Compound & Space group & Method & Surface energy [J/m²] \\
\hline
(001)-oriented Cu3 Se2 Te2 V1 surface & Cmm2 & DFT-r2SCAN & 0.46 \\
(310)-oriented A15 Ta3Au surface & - & r2SCAN+rVV10 & 2.94 \\